Simulation summary

DFT-PBEsol gives MnFePtCo5 (Pmmm, no. 47) (uniaxially strained by -2.4% along [001]) (remark: doubtful) a density of states within about 0.2 eV of the Fermi level of 1.521 states/eV per atom and a spin polarisation near the Fermi level of 0.69 %.
DFT-PBEsol gives MgIn2HfO6 (P-3m1, no. 164) (ε = +2.25% along [11-20], all other strain components zero) an electron effective mass of 0.29 electron masses.
DFT-PBE predicts that wurtzite boron nitride (uniaxially strained by -1.5% along [0001]) has an electron effective mass of 0.41 electron masses.
DFT-PBE gives AuNi3 (Pm-3m, no. 221) a mean Fermi velocity of 2.174 10⁵ m/s, a spin polarisation near the Fermi level of -77.60 %, a shear modulus (Hill average) of 67.54 GPa, a Young's modulus (Hill average) of 179.8 GPa, an elastic constant C11 of 232.6 GPa and an elastic constant C12 of 149.7 GPa.
DFT-r2SCAN predicts that Ca2SnPBr3 (P4/mmm, no. 123) (uniaxially strained by -0.75% along [100]) has a density of states within about 0.2 eV of the Fermi level of 0.067 states/eV per atom, an energy relative to the unstrained cell of 0.512 meV/atom and a uniaxial stress, positive in tension of -0.693 GPa.
DFT-PBEsol gives cubic K2PtBr6 (Fm-3m) a calculated band gap of 0.97 eV.
PBE+D3(BJ) predicts that GeSn3S7Se (P3m1, no. 156) has a hole mass (harmonic mean over directions) of 0.828 m_e.
DFT-PBE predicts that CaMg2Sb2 (P-3m1, no. 164) (ε = +1% along [11-20], all other strain components zero) (remark: without LO-TO splitting) has a highest zone-center phonon of 238 cm⁻¹.
MACE-MPA-0 (machine-learned potential) predicts that SnSi6C7 (R3m, no. 160) ((11-20) plane strained biaxially by -2%) has an energy relative to the unstrained cell of 13.47 meV/atom and a mean in-plane stress, positive in tension of -9.780 GPa.
DFT-PBEsol predicts that NiPtAg2Cu4 (P4/mmm) (+2.4% biaxial strain in the (001) plane, other dimensions held) has a mean distance to the nearest neighbour of 2.595 Å, a shortest distance from Pt to its first shell of neighbours of 2.626 Å and a longest distance from Pt to its first shell of neighbours of 3.088 Å.
DFT-PBEsol gives Mg3ZnSn2O8 (R-3m) (+1.6% uniaxial strain along [0001], other dimensions held) (remark: doubtful) a hole mass (harmonic mean over directions) of 1.886 m_e.
DFT-PBE gives Mn2CoNi (Pmmm, no. 47) ((100) plane strained biaxially by +1.5%) a calculated band gap of 0.00 eV.